Computed values

Q: What does rev-vdW-DF2 give for decomposition of adsorbed Ni(CO)₃ to adsorbed Ni(CO)₂ and adsorbed CO on Al/Ni-terminated NiAl(110)?
A: The Ni-C distance in the transition state (breaking bond) is 2.75 Å, the magnitude of the transition state's imaginary frequency (rigid slab) is 86 cm-1, the net Bader charge on the adsorbate in the transition state is -0.97 e and the zero-point correction to the forward barrier is -0.02 eV.